Simulation summary

SG4 gives the Ag8Sb (1 0 0) surface (#139) (17.4-Å-thick slab) a theoretical VBM–CBM gap of 0.00 eV.
mBEEF predicts that OsHBr2Cl4 (#12) has a theoretical VBM–CBM gap of 0.70 eV.
rVV10 predicts that Mo4ReS8Se2 (Cm) has a theoretical VBM–CBM gap of 0.00 eV.
r²SCAN predicts that Tl2MnSiSe4 (#121) (remark: not the ground state) has a theoretical VBM–CBM gap of 0.68 eV.
HSE06 predicts that a film, in (111) orientation, of Hf3Si (around 7 angstroms thick, outermost hafnium swapped out for nickel) has a theoretical VBM–CBM gap of 0.00 eV.
PBE0 gives Sn2PtS4Se2 (#8) a theoretical VBM–CBM gap of 2.59 eV.
HSE06 gives TeSeO4 (#46) a theoretical VBM–CBM gap of 4.27 eV.
HSE06 predicts that Al4AsSb3 (P3m1) has a theoretical VBM–CBM gap of 0.94 eV.